Calculations on a sheet of ScSbSe2Te [R3m, no. 160] (1 layer) with PBE+D3(BJ) yield a cleavage energy Ecl of 0.49 J m-2.

Calculations on Ti2Ga [P63/mmc, no. 194] with DFT-LDA yield an average DOS within approximately ±0.4 eV of the Fermi level of 1.073 states/eV per atom.

Calculations on a neutral vacancy on the sulfur sublattice in PbCdSSe [R3m, no. 160] (28-atom cell, from the pure elements) with PET-MAD-S 1.6 (machine-learned potential) (remark: doubtful: it includes the strain energy of another functional's geometry) yield a formation enthalpy of 2.90 eV.

With BLYP, we obtain for a sheet of indium(I) chloride (InCl) an ionization potential of 5.21 eV.